Crystal & Symmetry & Case & Theory & Largest lasting moment of a d shell in the paramagnet [μB] & Largest instantaneous moment of a d shell [μB] & Mass enhancement of the quasiparticles \\
\hline
Hf$_4$Fe & I4/m, no. 87 & 6 GPa & PBEsol+DMFT & 0.383 & 1.706 & 1.188 \\